{"formula": "Li7Mn9Rh7O32", "sg": "R3m", "case": "element: Li", "xc": "r2SCAN+U", "remark": "may include the filling of a band", "lithium binding energy (weakest-bound atom) [eV]": 4.20, "extraction voltage of the most weakly bound Li atom [V]": 4.20}